Calculations on rutile TiO2–HfO2 with (100) superlattice ordering (7 and 1 cation planes in turn, stress-free, space group P2, the ideal rutile cell's axes) with GGA-PBEsol (remark: not checked against measurements; the rutile cell can't hold a distortion that may lower it; functionals disagree on whether it's polar; undoped rutile TiO2 comes out much too soft) yield a mean polar displacement of Ti along a of 0.000 Å, a mean polar displacement of Ti along b of 0.000 Å and a mean polar displacement of Ti along c of 0.092 Å.